Formula	Space group	Method	Remark	Net moment [μB/atom]
Mg4 N6 Ti3	R-3m	r2SCAN meta-GGA	-	0.0
Cd1 O6 Sb2	P-31m	r2SCAN meta-GGA	-	0.0
V2 W1	P-3m1	r2SCAN meta-GGA	-	0.1
As1 Ni1 Zn1	F-43m	revTPSS	-	0.0
I18 Mn1 Pb8 Tb18	Cm	r²SCAN+rVV10	4f moments left out	0.0
Mo8 S15 Tc1	P3m1	r²SCAN+rVV10	-	0.0
O3 Pd1 Sr2	Pmm2	r²SCAN+rVV10	-	0.0
Fe1 Sc1	Pm-3m	r2SCAN meta-GGA	-	0.7